First-principles data

Calculations on HfCl4 on the 2×1 reconstructed Si(100) surface terminated by one Cl per dimer atom (coverage 0.85 per nm², intact) with rev-vdW-DF2//r2SCAN+rVV10 (remark: not checked against measurements) yield an adsorption energy (negative if bound) of -0.29 eV. With r2SCAN+rVV10, we obtain for Mo(CO)6 adsorbed on amorphous SiO2 with 4.1 Si-CH3 per nm² (coverage 0.69 per nm², intact) (remark: not checked against measurements; one small patch, and a learned potential made the glass) an adsorption energy (negative if bound) of -0.55 eV.